Computed values

thermal ALD of NiSi on Ni/Si-terminated NiSi(111) from NiCp2, then SiH4 (doses: 10 Pa for 2 s then 100 Pa for 10 s, with 5 s purges) was studied in a mean-field microkinetic model on RPBE//rev-vdW-DF2 (worse than guessing on published processes) (remark: this model missed its lab check; the model has no sink for the precursor's carbon, so any that stays limits growth; no growth of NiSi; that may be false, as this functional puts deposition too far uphill), where its net per-cycle Ni growth at 300 °C equals 0.00 atoms/nm² and its net per-cycle Si growth at 300 °C equals 0.044 atoms/nm².
a freestanding (111)-oriented monoclinic ZrO<sub>2</sub> (P21/c) thin film with a thickness of 6 cation layers (bare, doped with 1 Al for Zr and 1 interstitial H per 49 Å² cell, dopants in the second cation layer) was studied in PBEsol on r2SCAN+rVV10 geometries (remark: not checked against measurements), where its solution energy E<sub>sol</sub> of Al from corundum and H<sub>2</sub>O, with release of monoclinic ZrO<sub>2</sub> equals 0.709 eV per Al and its doping-induced shift of the dopant-side vacuum level relative to the far-side vacuum level equals 0.21 eV.
Within r2SCAN on HSE06 geometries, a pair made of Mg incorporated on the Ga sublattice and Zn incorporated on the Ga sublattice (Mg<sub>Ga</sub>–Zn<sub>Ga</sub>) in hexagonal GaN (charge 0, spin 1, about Cs symmetry, nucleus: N with 3 Ga at 1.92 to 1.94 Å and 1 Zn at 2.01 Å, 3.22 Å from the atom with the most spin, mean of 2 alike) (remark: probably depends on the cell's size) is found to have a ∫(ρ↑ − ρ↓) dV over the atom's Voronoi cell of 0.137 electrons.
Within CCSD(T)//ωB97X-D3(BJ), gaseous SbCl3(py) (name: trichloro(pyridine)antimony) (remark: not checked against measurements) is found to have a vertical ionisation energy (VIE) of 9.37 eV, an adiabatic ionisation potential (AIP) of 8.64 eV and an EA_vert of 0.15 eV.
the prereaction complex for the insertion WOF<sub>4</sub>(g) + SiF<sub>2</sub>(g) → WO(SiF<sub>3</sub>)F<sub>3</sub>(g) (singlet) was studied in ωB97M-V//ωB97X-D3(BJ) (remark: not checked against measurements), where its ΔH(298 K) relative to separated reactants equals -41.5 kJ/mol.
an individual Ga adatom on the (2×1) reconstruction of Si(100) with all dimer atoms singly H-terminated was studied in transition-state theory on rev-vdW-DF2 with r2SCAN+rVV10's prefactor (remark: the same calculation in r2SCAN+rVV10 missed its lab check on barriers; only a scale, as the barrier is under 3 kT), where its hopping rate per path in the easiest direction at 250 °C equals 1.3e+11 s⁻¹ and its hopping rate per path in the easiest direction at 400 °C equals 2.3e+11 s⁻¹.
Within HSE06, the Al self-interstitial (Al<sub>i</sub>) in wurtzite AlN (No. 186) (net spin 0 μB at charge +1 and 1 μB at charge 0) (remark: such values missed their lab check) is found to have a FWHM at 0 K of the luminescence from hole capture by a centre of charge 0 of 0.51 eV.
Within r2SCAN molecular dynamics, the recoil ejection of Br from the surface of hydroxylated α-Al2O3(0001), with 15.3 bridging OH per nm², then modified (OH replaced by Br: 0.7 per nm²) (kick along the outward normal to the Br atom, which has 1 Br-Al bond to the surface and is outermost, 1.37 nm² cell at 0 K, one trajectory after a recoil of 5.596 eV) is found to have a change in potential energy ΔU at t = 14.8 fs of 0.16 eV, a change in potential energy ΔU at t = 28.3 fs of 0.43 eV, a change in potential energy ΔU at t = 43.3 fs of 0.84 eV, a change in potential energy ΔU at t = 58.3 fs of 1.31 eV and a change in potential energy ΔU at t = 74.8 fs of 1.76 eV.
Within ωB97M(2) with measured sublimation enthalpies, the reaction Ir(CH2CHCHCH2)Cp(g) + 1/2 CH3CH2OH(g) → Ir(s) + CpH(g) + CH2CHCHCH2(g) + 1/2 CH3CHO(g) (remark: the same calculation in ωB97M-V missed its lab check) is found to have a ΔH(298 K) of reaction of 0.94 eV.
Within r2SCAN+rVV10 with HSE06 band edges, I incorporated on the S sublattice (I<sub>S</sub>) in stibnite Sb<sub>2</sub>S<sub>3</sub> (on the 4c site with 3 Sb neighbours at a mean 2.63 Å, with the pure elements as reservoirs) (remark: not checked against measurements) is found to have a formation energy with the Fermi level at midgap of 0.31 eV and a stable charge state q at midgap E<sub>F</sub> of 1 e.
Within r²SCAN, interstitial Fe (Fe<sub>i</sub>) diffusion in NbB<sub>2</sub> (No. 191) is found to have a Bader charge on Fe at the saddle point of -0.28 e, a m_Fe at the TS of 0 μB, a relaxation volume ΔV<sub>rel</sub> at the transition state of 16.5 Å3, a minimum Fe-B distance at the transition state of 1.95 angstrom and a minimum Fe-Nb distance at the transition state of 1.96 angstrom.
Within r2SCAN molecular dynamics, one impact of a neutral 25 eV Ar atom on NH<sub>2</sub>/NH-bearing β-Si<sub>3</sub>N<sub>4</sub>(0001) (6.0 and 6.0 per nm² respectively) after 4.0 exchanges per nm² of NH<sub>2</sub> for Cl (incident along the normal, on a line that passes 1.45 Å from Cl 0.3 Å above the top and 1.65 Å from H 0.8 Å below the top, slab at 0 K, depths below the host's highest atom, negative above it) (remark: one trajectory, not a mean) is found to have a kinetic energy of the substrate at t = 1.2 fs of 0.00 eV, a kinetic energy of the substrate at t = 7.1 fs of 0.00 eV, a kinetic energy of the substrate at t = 13 fs of 0.01 eV, a kinetic energy of the substrate at t = 19 fs of 0.26 eV, a kinetic energy of the substrate at t = 26.7 fs of 3.11 eV and a kinetic energy of the substrate at t = 33.9 fs of 6.20 eV.
An In atom (bonded to 6 O at 2.11 to 2.26 Å) in In-Ga-Zn oxide (amorphous, 10:1:1 metal atomic ratio) (defect-free, quenched sample 5) was studied in r2SCAN with semicore states (remark: such values missed their lab check, which had only other elements; a learned potential made the glass), where its indium-115 quadrupolar coupling C_Q equals -168 MHz.
The reaction Ge-Se + H2S → Ge-SH + H-Se of one molecule with one Ge-Se bond in vitreous GeSe<sub>2</sub> (at one 2.39 Å bond picked as typical, with the attacked Ge bonded to 4 Se, and the leaving Se to 2 Ge at an angle of 80° to the bond) was studied in transition-state theory on r2SCAN+rVV10 (remark: not checked against measurements; a learned potential made the glass; no tunnelling or back reaction), where its log10 of the attempt frequency in s⁻¹ at 25 °C, including the zero-point energy factor equals 13.1, its intrinsic rate constant at 400 °C with the molecule in place at the bond (log10 of the value in s⁻¹) equals 6.9, its base-10 logarithm of the per-bond reaction rate in s⁻¹ under equilibrium with the gas phase (p = 1 bar, T = 400 °C) equals -4.4, its log10 of the attempt frequency in s⁻¹ at 400 °C, including the zero-point energy factor equals 12.7, its intrinsic rate constant at 900 °C with the molecule in place at the bond (log10 of the value in s⁻¹) equals 9.2 and its base-10 logarithm of the per-bond reaction rate in s⁻¹ under equilibrium with the gas phase (p = 1 bar, T = 900 °C) equals -0.3.
InAs (F-43m) with Hg on 6.25% of the In sites (1.1×10²¹ cm⁻³) (periodic array of neutral dopants, at the undoped r2SCAN+rVV10 lattice, no spin-orbit coupling) was studied in HSE06 on r2SCAN geometries (remark: not checked against measurements), where its dopant scattering strength for holes 0.26 eV from the band edge at scattering vector 0.73 Å⁻¹, as rms matrix element times cell volume equals 100 eV Å³.
Within HSE06, Zr on Hf's site next to interstitial O in monoclinic HfO2 (P21/c) (charge +1, spin 1/2, about C1 symmetry, nucleus: O with 3 Hf at 2.05 to 2.13 Å and 1 O at 2.29 Å, 2.29 Å from the atom with the most spin) (remark: this charge is never the stable one) is found to have an isotropic ¹⁷O HFCC of -23.7 MHz, a ¹⁷O anisotropic hfi parameter (A∥ − a)/2 of -17.7 MHz, a ¹⁷O quadrupolar coupling constant C<sub>Q</sub> of 1.15 MHz, a nuclear quadrupole coupling asymmetry η of 0.32, a ∫(ρ↑ − ρ↓) dV over the atom's Voronoi cell of 0.101 electrons and a spin-up minus spin-down s occupation in the atom's PAW sphere of 0.004 electrons.